At the PBE level, monoclinic Ti4PtPd3Si8 (Pm) shows a theoretical energy band gap of 0.00 eV.